Computed values

1. monoclinic Tl2Ga2S3Te (space group Pm): PET-OMat-S (machine-learned potential) (remark: doubtful: it relaxed to a cell whose proportions differ from the given one's by over 8%) isotropic shear modulus μ (Hill approximation) 11.27 GPa, VRH Young's modulus 28.36 GPa, ν_H 0.258, longitudinal sound velocity v_l (polycrystalline) 2.450 km/s, transverse wave speed c_T in a polycrystalline solid 1.398 km/s, Debye temperature from elastic constants 152.7 K
2. monoclinic Sn4Ge2S3Te3 (space group P2/m), external pressure of 6 GPa: HSE theoretical bandgap 0.00 eV
3. orthorhombic VTi2NbO8 (space group Cmm2), lattice parameters set to VHf2NbO8 values: SCAN theoretical bandgap 0.00 eV
4. PtIr3Al4 (space group Im-3m): GGA-PBEsol (remark: doubtful: the cell is unstable against strain in DFT) elastic stiffness constant C11 149.8 GPa, elastic stiffness constant C12 277.0 GPa, elastic stiffness constant C44 122.1 GPa
5. tetragonal WCoCu (space group I4mm): r²SCAN density of states within about 0.2 eV of the Fermi energy 0.606 states/eV per atom, Fermi velocity averaged over the Fermi surface 1.733 10⁵ m/s
6. hexagonal Zr6FeGaSn (space group P-6), -2% (0001) biaxial strain: mBEEF volume 19.9 Å^3/atom
7. C11H20N2O3 (space group P1): HSE06+BSE E_B of the lowest-lying direct exciton 3.388 eV, energy of the first bright exciton 4.875 eV, refractive index at 589 nm including excitonic effects 1.685
8. tetragonal Sr2Ti2Sb2OF2 (space group I4/mmm), (001)-plane biaxial strain: +2%, cell clamped out of plane: r²SCAN ⟨d_NN⟩ 2.458 Å, d_min(F–first shell) 2.512 Å, longest F–X distance (X = first-shell neighbor) 2.512 Å